Calculated properties

trigonal La2GeI2 in P-3m1, No. 164 was studied in r2SCAN+D4, where its calculated least direct gap equals 0.63 eV.

orthorhombic Pb3O(BO3)F in Pbcm, No. 57 was studied in r2SCAN+rVV10, where its energy of formation equals -1.90 eV per atom.